crystal  space group  system  theory  remark  result
non-crystalline In-Zn oxide of metal composition In:Zn = 5:1  -  O atom (bonded to 3 In and 1 Zn; to 2 In and 2 Zn without the defect; 2.75 Å from the defect) at an O vacancy holding two H (charge 0; as two H on metals; the missing O was bonded to 4 In and 1 Zn; nearest metals Zn at 1.7 Å, In at 2.4 Å, In at 2.6 Å, In at 2.7 Å and In at 2.7 Å)  r2SCAN meta-GGA  not checked against measurements; a learned potential made the glass; with the core hole its sign may differ  initial-state O 1s binding-energy shift (relative to its element's mean in the defect-free film) -0.38 eV; initial-state O 1s binding-energy shift (relative to the same atom without the defect) -0.26 eV
clean W(110)  -  ordered monolayer of the phosphonic acid C12H11O3P (R-PO(OH)2 → RPO3H* + ½ H2, R = biphenyl-4-yl), grafting density 4.04 molecules/nm², 2 per simulation cell  BEEF-vdW on rev-vdW-DF2 geometries  this kind of calculation missed its lab check; such changes were mostly too negative  change in work function on coating -2.69 eV
BP  F-43m  slip by 1/2[110] on (001), between atomic planes 1.13 Å apart  r2SCAN meta-GGA  not checked against measurements  unstable stacking fault energy (relaxed only along the normal) 6264 mJ/m²; fraction of the slip at the energy's maximum (relaxed only along the normal) 0.5; greatest restoring stress (relaxed only along the normal) 76.39 GPa
OH-terminated amorphous SiO2 (4.1 OH nm⁻²)  -  reaction O-H* + RuCp2 → O-Ru(C5H5)* + CpH (RuCp2 = bis(cyclopentadienyl)ruthenium) at a full inhibitor layer of acetic acid (bound by AcOH + OH* → C2H3O2* + H2O; 3.4 per nm²), surface cell area 1.45 nm², p = 10 Pa  transition-state theory on HSE06-D3(BJ)//r2SCAN+rVV10  not checked against measurements; an unconfirmed saddle; one patch of a glass that a learned potential made; the separated products may be too high; the slab has a lower form; with estimated vibrations  log10 of the net rate per site in s⁻¹, ignoring competing reactions (150 °C) -35.4; log10 of the net rate per site in s⁻¹, ignoring competing reactions (250 °C) -28.8; log10 of the net rate per site in s⁻¹, ignoring competing reactions (350 °C) -24.3
one Na atom on free-standing pristine monolayer 1H-MoS2, at 6% biaxial tension  -  where it lands  r2SCAN+rVV10  -  Bader charge of Na 0.91 e; shortest Na-S distance 2.78 Å; shortest Na-Mo distance 3.47 Å
gaseous FeH2(CO)  -  name: carbonyldihydridoiron  ωB97M-V//ωB97X-D3(BJ)  not checked against measurements; a ground state's spin is unsure; not a one-electron transition, so may not be a spectrum's first strong band  vertical electron affinity 1.15 eV
two-atom system of uncharged Pd and Re in free space  -  lowest state found, E(AB) − E(A) − E(B)  scalar-relativistic Hartree-Fock  not checked against measurements; lacks spin-orbit coupling, which matters here  interaction energy (1.8 Å apart) 7.441 eV; interaction energy (2 Å apart) 2.692 eV; interaction energy (2.2 Å apart) 0.665 eV
acetylacetone (enol) adsorbed on 4H-SiC(0001), with one OH on each top Si atom  -  molecular adsorbate, areal density 1.02 nm⁻²  r2SCAN+rVV10  an idealized termination  deformation energy of the surface 0.09 eV; deformation energy of the adsorbate 0.00 eV; interaction energy of the deformed adsorbate and surface -0.71 eV; nonlocal dispersion term of the adsorption energy -0.37 eV
the gas-phase dissociation Ta(NtBu)(NMe2)2 → Ta(NtBu)(NMe2) + NMe2  -  -  B2GP-PLYP-D3(BJ)//ωB97X-D3(BJ)  not checked against measurements  bond dissociation energy at 0 K 3.96 eV
the gas-phase dissociative electron attachment e⁻ + GeCl3(O2CH) → GeCl2(O2CH) + Cl⁻  -  -  r2SCAN-D4//ωB97X-D3(BJ)  not checked against measurements  thermochemical threshold energy at 0 K 0.10 eV
wurtzite GaN  P63mc, hexagonal  H-Mn pair (H(i)–Mn(Ga)), charge 0, C3v symmetry, local vibrational mode: the 3rd highest of 3, mostly of atoms other than the defect's H, in a phonon gap  RPBE at r2SCAN's lattice  its lab check passed, but had no case like this  harmonic wavenumber 487 cm-1
NiI2/NiSi(111) with mixed Ni/Si termination  -  -  optB88-vdW//rev-vdW-DF2  the same calculation in rev-vdW-DF2 missed its lab check; some starts fell apart, so it may be short-lived  adsorption energy (negative if bound) -4.19 eV; formation energy (against Ni(s), HI(g) and H2(g)) -3.46 eV
non-crystalline In-Ga oxide of metal composition In:Ga = 3:1  -  O atom (bonded to 2 In and 1 Ga at 1.83 to 2.16 Å) (the higher in coupling of 2 such), pristine, quenched model 4  HSE06 on r2SCAN geometries  such values missed their lab check; a learned potential made the glass  quadrupole coupling C_Q of ¹⁷O 5.79 MHz
hexagonal La2O3  P-3m1  C on La's site, charge +3, spin 1, about C1 symmetry, nucleus: O with 1 C at 1.28 Å and 3 La at 2.67 to 3.18 Å, 3.13 Å from the atom with the most spin  r2SCAN on HSE06 geometries  a lower, rearranged state exists; not fully relaxed  net spin on the atom (in its Voronoi cell) 0.065 electrons
CH3NH(ads) → CH2NH(ads) + H(ads) on IrAl(110) with mixed Al/Ir termination  -  -  harmonic transition-state theory on optB88-vdW//rev-vdW-DF2  the same calculation in rev-vdW-DF2 missed its lab check on barriers  log10 of the forward rate constant in s⁻¹ (200 °C) 5.7; log10 of the forward rate constant in s⁻¹ (300 °C) 6.9; log10 of the forward rate constant in s⁻¹ (400 °C) 7.8; log10 of the backward rate constant in s⁻¹ (300 °C, per site at unit coverages) 4.5
monoclinic Ga2O3  -  vacant O lattice site, fourfold-coordinated O site, +2 charge state, free-carrier scattering neglected, defect concentration 1×10²⁰ cm⁻³, directionally averaged  PBEsol (partly with r2SCAN force constants) + T-matrix and Boltzmann transport  the same calculation in r2SCAN missed its lab check on dopants that give free carriers; the defect's scattering is probably a little low; a lower structure may have been missed; this charge state may not be the stable one  lattice thermal conductivity at 200 K 21.0 W/(m K); lattice thermal conductivity at 400 K 10.5 W/(m K); lattice thermal conductivity at 600 K 7.14 W/(m K)